Calculated properties

[B2GP-PLYP-D3(BJ)//ωB97X-D3(BJ)] gas-phase dissociative electron attachment e⁻ + CF3C≡CF → CF3CC⁻ + F, parent molecule: tetrafluoropropyne (remark: not checked against measurements): 0 K thermochemical threshold energy = 1.61 eV
[CCSD(T)//ωB97X-D3(BJ)] gas-phase ion-pair formation e⁻ + Hdmpd → CH3CCHC(CH2)CH3⁺ (rearranged) + CH3⁻ + e⁻, parent molecule: 2,4-dimethyl-1,3-pentadiene (remark: not checked against measurements): 0 K thermochemical threshold energy = 10.05 eV
[PBE0-D3(BJ)//ωB97X-D3(BJ)] the gas-phase dissociative electron attachment e⁻ + LaCl3(NHMe2) → LaCl2(NHMe2) + Cl⁻ (remark: not checked against measurements): 0 K thermochemical threshold energy = 2.06 eV
[ωB97M-V//ωB97X-D3(BJ)] gas-phase ion-pair formation e⁻ + GeH(vinyl) → GeH⁺ + C2H3⁻ + e⁻ (remark: not checked against measurements): 0 K thermochemical threshold energy = 10.13 eV
[r2SCAN-D4//ωB97X-D3(BJ)] Br⁻ formation from gaseous MoCl3Br2 by electron-induced ion-pair dissociation, leaving MoCl3Br⁺ (remark: not checked against measurements): 0 K thermochemical threshold energy = 6.64 eV
[CCSD(T)//ωB97X-D3(BJ)] ionizing collision of an electron with a free InF3(CO) molecule producing InF2(CO) + F⁺ + 2e (remark: not checked against measurements): 0 K thermochemical threshold energy = 22.02 eV
[ωB97M-V//ωB97X-D3(BJ)] gas-phase electron–TeO2 collision process yielding the TeO⁺ fragment ion, a neutral O atom and 2 free electrons (remark: not checked against measurements): 0 K thermochemical threshold energy = 12.90 eV
[PBE0-D3(BJ)//ωB97X-D3(BJ)] gas-phase dissociative electron attachment e⁻ + BMe(OH)2 → B(OH)2⁻ + CH3 (remark: not checked against measurements): 0 K thermochemical threshold energy = 4.04 eV